Relaxed structures from a DFT study of C on As's site next to a vacancy of B in BAs (F-43m)

They can include metastable forms and reference structures, such as a clean host or a free molecule. Learned potentials proposed many of the starting structures, and made any amorphous part.

A periodic cell (As127B127C, charge -1, net moment 3 μB), relaxed in r2SCAN:
255
Lattice="-9.5691 9.5691 9.5691 9.5691 -9.5691 9.5691 9.5691 9.5691 -9.5691" pbc="T T T"
As 8.374 8.38 -8.375
B 9.567 7.181 -7.18
B 7.174 9.577 -7.174
As 8.373 5.984 -5.981
As 5.983 8.378 -5.984
B 4.782 4.784 -4.783
B 9.57 4.786 -4.784
B 7.173 7.181 -4.786
B 4.785 9.571 -4.786
As 3.584 3.586 -3.585
As 8.374 3.589 -3.588
As 13.181 3.589 -3.565
As 5.978 5.982 -3.587
As 10.768 5.985 -3.589
As 3.586 8.372 -3.587
As 8.371 8.396 -3.613
As 5.981 10.774 -3.6
As 3.585 13.158 -3.586
B 9.572 2.393 -2.391
B 2.383 4.774 -2.383
B 7.176 4.786 -2.393
B 11.967 4.787 -2.388
B 4.777 7.173 -2.388
B 9.567 7.19 -2.406
B 2.385 9.558 -2.386
B 7.173 9.573 -2.399
B 4.783 11.96 -2.396
B 2.388 14.352 -2.389
B 14.399 2.403 -2.348
As 8.375 1.199 -1.193
As 13.176 1.206 -1.186
As 1.186 3.565 -1.187
As 5.98 3.589 -1.195
As 10.77 3.59 -1.194
As 3.575 5.972 -1.192
As 8.372 5.987 -1.203
As 1.185 8.353 -1.186
As 5.976 8.372 -1.199
As 3.584 10.759 -1.196
As 1.193 13.155 -1.193
As 5.98 13.156 -1.198
As 3.588 15.547 -1.194
As 1.2 17.933 -1.201
B 9.572 0.001 0.002
B 14.399 0.044 0.011
B 2.4 2.378 -0.014
B 7.176 2.394 0.002
B 11.969 2.397 0.005
B 4.78 4.781 0.002
B 9.57 4.788 -0.003
B 2.347 7.13 0.011
B 7.174 7.177 -0.002
B -0.006 9.56 0.006
B 4.77 9.555 0.001
B 2.39 11.958 0.002
B 7.173 11.958 -0.002
B -0.003 14.353 0.002
B 4.785 14.351 0
B 2.394 16.742 -0.001
B -0.15 4.521 0.149
C -0.924 3.315 0.924
As 3.584 -1.193 1.194
As 8.374 -1.196 1.197
As 13.181 -1.173 1.198
As 1.186 1.205 1.173
As 5.98 1.197 1.198
As 10.77 1.197 1.198
As 15.628 1.265 1.204
As 3.58 3.586 1.194
As 8.373 3.589 1.197
As 13.17 3.592 1.2
As 1.126 5.901 1.204
As 5.977 5.98 1.196
As 10.767 5.981 1.195
As 3.564 8.348 1.198
As -1.201 8.36 1.2
As 8.371 8.373 1.194
As 1.194 10.759 1.198
As 5.973 10.758 1.196
As -1.198 13.156 1.197
As 3.587 13.155 1.197
As 1.195 15.55 1.198
B -0.15 2.541 2.129
B 4.782 -2.391 2.392
B 9.57 -2.392 2.394
B 14.355 -2.388 2.395
B 2.383 0.008 2.382
B 7.176 -0.001 2.394
B 11.967 0.004 2.396
B 4.78 2.394 2.39
B 9.57 2.389 2.396
B 14.379 2.413 2.398
B 2.383 4.787 2.395
B 7.175 4.785 2.393
B 11.965 4.785 2.393
B -0.022 7.151 2.398
B 4.78 7.175 2.395
B 9.568 7.176 2.39
B -2.394 9.564 2.393
B 2.387 9.562 2.396
B 7.175 9.568 2.393
B 0.002 11.959 2.396
B 4.783 11.959 2.394
B -2.393 14.354 2.393
B 2.392 14.354 2.394
As -1.205 1.265 3.51
As 1.126 3.596 3.51
As 3.587 -3.587 3.59
As 8.373 -3.589 3.592
As 13.156 -3.587 3.59
As 1.191 -1.184 3.58
As 5.978 -1.196 3.59
As 10.768 -1.197 3.593
As 3.575 1.2 3.58
As 8.373 1.189 3.595
As 13.168 1.205 3.588
As -3.583 3.633 3.582
As 5.977 3.588 3.588
As 10.767 3.587 3.589
As -1.242 5.974 3.582
As 3.582 5.977 3.585
As 8.372 5.981 3.589
As -3.594 8.376 3.593
As 1.187 8.361 3.588
As 5.978 8.374 3.59
As 10.763 8.373 3.586
As -1.196 10.763 3.589
As 3.588 10.762 3.593
As -3.59 13.157 3.589
As 1.202 13.157 3.595
B -0.012 0.044 4.738
B 2.348 2.403 4.738
B 4.786 -4.782 4.789
B 9.567 -4.788 4.789
B 2.387 -2.385 4.781
B 7.173 -2.395 4.789
B 11.956 -2.396 4.792
B 4.777 0.004 4.781
B 9.567 -0.014 4.798
B -2.399 2.413 4.759
B 7.174 2.39 4.785
B 11.964 2.39 4.786
B -4.786 4.787 4.785
B -0.021 4.79 4.759
B 4.78 4.787 4.783
B 9.568 4.782 4.784
B -2.396 7.177 4.785
B 2.389 7.175 4.784
B 7.176 7.178 4.786
B 11.957 7.176 4.785
B -4.785 9.572 4.785
B 0.001 9.565 4.786
B 4.788 9.573 4.792
B 9.569 9.567 4.781
B -2.39 11.961 4.784
B 2.405 11.962 4.798
As 8.374 -5.983 5.989
As 5.983 -3.592 5.986
As 10.76 -3.597 5.993
As 3.586 -1.195 5.98
As 8.371 -1.221 6.004
As 1.185 1.206 5.961
As 5.976 1.192 5.98
As 10.764 1.19 5.985
As -1.201 3.592 5.968
As 3.564 3.59 5.956
As 8.371 3.586 5.981
As -3.594 5.985 5.984
As 1.187 5.979 5.969
As 5.978 5.982 5.982
As 10.763 5.978 5.981
As -5.98 8.371 5.98
As -1.198 8.375 5.983
As 3.588 8.374 5.982
As 8.375 8.376 5.984
As -3.587 10.767 5.981
As 1.201 10.765 5.985
As 5.988 10.769 5.993
B 7.174 -4.783 7.185
B 4.785 -2.394 7.179
B 9.557 -2.439 7.221
B 2.385 0.006 7.166
B 7.173 -0.007 7.181
B -0.006 2.397 7.168
B 4.77 2.393 7.163
B 9.567 2.388 7.179
B -2.394 4.785 7.172
B 2.387 4.787 7.17
B 7.175 4.784 7.176
B -4.785 7.176 7.18
B 0.001 7.177 7.173
B 4.788 7.184 7.181
B 9.569 7.173 7.175
B -7.174 9.565 7.173
B -2.391 9.572 7.18
B 2.403 9.575 7.184
B 7.186 9.578 7.186
B -4.782 11.96 7.175
As 8.395 -8.364 8.382
As 6.059 -5.973 8.442
As 8.364 -3.668 8.442
As 3.599 -3.59 8.382
As 1.195 -1.193 8.367
As 5.981 -1.208 8.382
As -1.199 1.197 8.367
As 3.584 1.196 8.367
As 8.37 1.19 8.375
As 1.194 3.59 8.367
As 5.973 3.588 8.366
As -1.196 5.981 8.371
As 3.588 5.985 8.37
As 8.371 5.981 8.374
As -3.587 8.373 8.375
As 1.201 8.377 8.373
As 5.988 8.385 8.377
As -5.973 10.76 8.368
B 4.81 -4.779 9.59
B 2.395 -2.392 9.568
B 7.17 -2.418 9.59
B -0.002 0.001 9.566
B 4.783 -0.004 9.568
B 2.39 2.393 9.566
B 7.173 2.39 9.566
B 0.002 4.788 9.568
B 4.783 4.786 9.567
B -2.39 7.176 9.569
B 2.405 7.19 9.57
B 7.179 7.181 9.571
B -9.556 9.561 9.555
B -4.782 9.567 9.568
B 7.439 -7.028 9.719
As 5.986 -3.595 10.81
As 3.585 -1.194 10.766
As 1.193 1.199 10.763
As 5.98 1.193 10.764
As -1.198 3.589 10.764
As 3.587 3.589 10.763
As -3.59 5.981 10.766
As 1.202 5.987 10.765
As 5.98 5.984 10.765
B 4.783 -2.392 11.964
B 2.388 0.003 11.96
B -0.003 2.394 11.961
B 4.785 2.392 11.959
B -2.393 4.785 11.962
B 2.392 4.786 11.962
As 3.584 -3.584 13.162
As -1.198 1.197 13.158
As 3.588 1.198 13.155
As -3.589 3.588 13.161
As 1.194 3.589 13.158
B -2.39 2.394 14.358
B 2.394 2.391 14.35
As 1.2 1.191 15.542
B 0.014 2.378 16.738

A periodic cell (As127B127C, charge -2, net moment 2 μB), relaxed in r2SCAN:
255
Lattice="-9.5691 9.5691 9.5691 9.5691 -9.5691 9.5691 9.5691 9.5691 -9.5691" pbc="T T T"
As 8.373 8.378 -8.374
B 9.568 7.179 -7.18
B 7.173 9.573 -7.173
As 8.374 5.983 -5.979
As 5.981 8.376 -5.981
B 4.781 4.783 -4.782
B 9.574 4.787 -4.781
B 7.173 7.179 -4.785
B 4.779 9.562 -4.779
B 7.129 11.96 -4.802
B 4.793 14.314 -4.794
As 3.583 3.586 -3.583
As 8.377 3.59 -3.585
As 13.185 3.591 -3.56
As 5.978 5.981 -3.586
As 10.773 5.984 -3.583
As 3.584 8.367 -3.585
As 8.37 8.394 -3.609
As 5.983 10.757 -3.592
As 3.588 13.157 -3.589
B 4.788 2.391 -2.393
B 9.576 2.396 -2.387
B 2.381 4.773 -2.381
B 7.177 4.785 -2.391
B 11.977 4.791 -2.378
B 4.775 7.169 -2.385
B 9.569 7.189 -2.404
B 2.384 9.556 -2.384
B 7.165 9.561 -2.389
B 4.78 11.952 -2.396
B 2.388 14.343 -2.388
B 14.404 2.405 -2.342
As 8.376 1.199 -1.193
As 13.179 1.207 -1.181
As 1.183 3.567 -1.183
As 5.98 3.589 -1.194
As 10.777 3.59 -1.188
As 3.575 5.971 -1.19
As 8.375 5.986 -1.2
As 1.185 8.356 -1.186
As 5.977 8.364 -1.192
As 3.585 10.759 -1.196
As 8.368 10.765 -1.206
As 1.192 13.157 -1.192
As 5.98 13.154 -1.205
As 3.59 15.544 -1.201
As 1.202 17.931 -1.202
B 9.574 0.002 0.002
B 14.401 0.042 0.016
B 2.396 2.376 -0.013
B 7.178 2.394 0.003
B 11.98 2.403 0.014
B 4.779 4.78 0.004
B 9.574 4.788 0
B 2.348 7.132 0.012
B 7.174 7.172 0.004
B -0.003 9.571 0.003
B 4.77 9.553 0.003
B 2.392 11.96 0.002
B 7.173 11.958 -0.005
B -0.003 14.352 0.003
B 2.397 16.739 -0.004
B -0.155 4.526 0.155
C -0.922 3.313 0.922
As 8.374 -1.197 1.196
As 13.177 -1.176 1.199
As 1.182 1.203 1.176
As 5.98 1.196 1.196
As 10.775 1.196 1.201
As 15.618 1.264 1.218
As 3.577 3.586 1.195
As 8.376 3.589 1.198
As 13.191 3.587 1.219
As 1.125 5.913 1.208
As 5.977 5.978 1.199
As 10.774 5.979 1.198
As -1.192 8.376 1.193
As 3.565 8.351 1.199
As 8.373 8.372 1.194
As 1.198 10.766 1.198
As 5.974 10.759 1.195
As -1.199 13.158 1.198
As 3.591 13.157 1.196
As 1.196 15.549 1.197
B -0.157 2.539 2.132
B 4.784 -2.392 2.391
B 14.354 -2.39 2.396
B 2.382 0.006 2.381
B 7.176 -0.001 2.393
B 11.958 -0.009 2.404
B 4.778 2.393 2.389
B 9.573 2.389 2.396
B 14.368 2.389 2.44
B 2.379 4.789 2.394
B 7.176 4.784 2.393
B 11.974 4.784 2.394
B -0.006 7.181 2.404
B 4.779 7.175 2.396
B 9.572 7.175 2.389
B -2.392 9.57 2.391
B 2.396 9.573 2.399
B 7.176 9.568 2.392
B 0.004 11.962 2.397
B 4.788 11.963 2.395
B -2.394 14.355 2.394
B 2.395 14.354 2.394
As -1.218 1.264 3.519
As 1.116 3.599 3.505
As -1.262 5.994 3.509
As 3.589 -3.587 3.591
As 8.37 -3.591 3.592
As 13.154 -3.588 3.59
As 1.19 -1.186 3.582
As 5.978 -1.195 3.59
As 10.76 -1.206 3.592
As 3.573 1.2 3.579
As 8.374 1.189 3.594
As 13.159 1.188 3.586
As 5.976 3.589 3.587
As 10.773 3.585 3.589
As 3.579 5.979 3.585
As 8.375 5.98 3.588
As -3.593 8.381 3.593
As 1.196 8.376 3.582
As 5.979 8.374 3.591
As -1.194 10.766 3.589
As 3.595 10.768 3.593
As -3.59 13.158 3.59
As 1.205 13.158 3.597
B -0.016 0.042 4.737
B 2.341 2.405 4.734
B -0.051 4.799 4.728
B 4.788 -4.781 4.791
B 9.565 -4.789 4.79
B 2.389 -2.385 4.782
B 7.172 -2.395 4.79
B 11.953 -2.4 4.794
B 4.775 0.005 4.78
B 9.566 -0.016 4.798
B 7.174 2.393 4.781
B 11.964 2.383 4.788
B 4.778 4.788 4.781
B 9.572 4.781 4.782
B -2.389 7.176 4.769
B 2.386 7.179 4.781
B 7.178 7.178 4.785
B -4.784 9.576 4.783
B 0.004 9.57 4.786
B 4.789 9.575 4.793
B -2.389 11.963 4.785
B 2.409 11.965 4.801
As -1.219 3.588 5.946
As 8.374 -5.983 5.992
As 5.984 -3.591 5.99
As 10.759 -3.598 5.994
As 3.587 -1.195 5.982
As 8.369 -1.218 6.004
As 1.181 1.207 5.959
As 5.976 1.199 5.974
As 10.764 1.189 5.984
As 3.56 3.591 5.953
As 8.373 3.588 5.978
As -3.592 5.972 5.962
As 1.17 5.977 5.951
As 5.978 5.982 5.98
As 10.769 5.975 5.978
As -5.976 8.369 5.976
As -1.201 8.373 5.974
As 3.587 8.374 5.982
As 8.376 8.375 5.984
As -3.586 10.768 5.982
As 1.203 10.767 5.986
As 5.99 10.769 5.996
B 7.175 -4.781 7.19
B 4.788 -2.39 7.183
B 9.557 -2.437 7.221
B 2.383 0.008 7.164
B 7.17 0.004 7.174
B -0.015 2.403 7.157
B 4.768 2.396 7.16
B 9.567 2.39 7.177
B -2.395 4.784 7.163
B 2.378 4.791 7.161
B 7.175 4.785 7.174
B -4.778 7.169 7.169
B -0.002 7.178 7.167
B 4.787 7.184 7.18
B 9.573 7.17 7.172
B -7.172 9.562 7.171
B -2.388 9.573 7.178
B 2.405 9.577 7.186
B 7.187 9.576 7.187
As 8.393 -8.366 8.387
As 8.361 -3.657 8.444
As 3.618 -3.593 8.399
As 1.199 -1.194 8.369
As 5.987 -1.194 8.374
As 3.583 1.198 8.366
As 8.371 1.197 8.371
As 1.188 3.59 8.36
As 5.972 3.589 8.364
As -1.198 5.979 8.364
As 3.583 5.984 8.364
As 8.372 5.98 8.373
As -3.586 8.37 8.369
As 1.2 8.375 8.37
As 5.987 8.383 8.378
As -5.974 10.759 8.368
As 6.063 -5.971 8.452
B 4.84 -4.771 9.62
B 2.402 -2.391 9.571
B 7.166 -2.389 9.576
B -0.002 0.003 9.563
B 4.783 0 9.565
B 2.387 2.396 9.561
B 7.172 2.393 9.565
B -4.782 4.781 9.566
B 0 4.788 9.563
B 4.78 4.787 9.564
B -2.389 7.175 9.566
B 2.403 7.189 9.569
B 7.18 7.179 9.57
B -9.555 9.557 9.555
B -4.78 9.564 9.565
B 7.437 -7.031 9.726
As 6.058 -3.576 10.831
As 3.594 -1.196 10.77
As 1.193 1.198 10.762
As 5.98 1.197 10.763
As -1.199 3.589 10.762
As 3.585 3.59 10.761
As -3.588 5.98 10.763
As 1.199 5.986 10.763
As 5.979 5.983 10.764
As -5.984 8.375 10.762
B 4.799 -2.393 11.959
B 2.391 0.003 11.957
B -0.003 2.394 11.96
B 4.783 2.394 11.958
B -2.394 4.784 11.962
B 2.39 4.785 11.961
B -0.004 7.172 11.964
As 6.029 -5.938 13.106
As 3.606 -3.597 13.161
As 1.2 -1.199 13.155
As -1.197 1.196 13.158
As 3.587 1.199 13.155
As -3.587 3.589 13.161
As 1.193 3.589 13.158
B 2.399 -2.4 14.347
B 0.003 -0.005 14.349
B -2.389 2.393 14.36
B 2.393 2.391 14.35
As 1.2 1.19 15.543
B 0.012 2.376 16.742
